First-principles data

Compound & System & Theory & Remark & Quadrupole coupling C_Q of ⁶⁷Zn [MHz] & Field-gradient asymmetry η \\
\hline
low-density amorphous structure of InGaZnO4 at 5.24 grams per cubic centimetre & Zn atom (bonded to 5 O; 3.96 Å from the defect) at interstitial H (charge -1; as H on metal; nearest metals Ga at 1.6 Å, Ga at 2.5 Å, In at 2.7 Å, Ga at 3.2 Å and Ga at 3.8 Å) & r2SCAN & such values missed their lab check; a learned potential made the glass; usually not the lowest form at this charge & 16.2 & 0.82 \\